Computed values

β-gallium sesquioxide (C2/m), sulfur–vacancy complex (S(O)–V(Ga)), charge 0, spin 1/2, on the Ga site with 4 O at a mean 1.84 Å and the O site with 3 Ga at a mean 1.87 Å, about C1 symmetry, nucleus: Ga with 3 O at 1.83 to 1.87 Å and 1 S at 2.30 Å, 2.3 Å from the atom with the most spin
functional: PBEsol on HSE06 geometries
remark: a lower, rearranged state exists
quadrupole coupling eQVzz/h of ⁶⁹Ga: 36.9 MHz
net spin on the atom (in its Voronoi cell): 0.014 electrons

gallium mononitride, germanium–lithium complex (Ge(Ga)–Li(Ga)), charge 0, spin 1/2, about Cs symmetry, nucleus: Ga with 4 N at 1.93 to 1.96 Å, 1.94 Å from the atom with the most spin, mean of 2 alike
functional: HSE06 hybrid DFT
quadrupole coupling eQVzz/h of ⁶⁹Ga: 15.6 MHz
field-gradient asymmetry η: 0.31
net spin on the atom (in its Voronoi cell): -0.006 electrons
net s spin on the atom (in its PAW sphere): -0.005 electrons
net p spin on the atom (in its PAW sphere): -0.011 electrons
net d spin on the atom (in its PAW sphere): 0.008 electrons